Computed values

bare W(110) surface, reaction [C5H7O2]* + Zr(NMe2)4 → NMe2* + [C5H7O2]Zr(NMe2)3* (Zr(NMe2)4 = tetrakis(dimethylamido)zirconium) at a full inhibitor layer of acetylacetone (enol) (bound by Hacac → C5H7O2* + ½ H2; 2.7 per nm²), slab cell with a surface area of 1.48 nm²
functional: r²SCAN+rVV10
Bader charge of the reacting W atom at the transition state: 0.34 e
Bader charge of the reacting O atom at the transition state: -1.28 e
Bader charge of the reacting Zr atom at the transition state: 2.39 e
Bader charge of the reacting N atom at the transition state: -1.16 e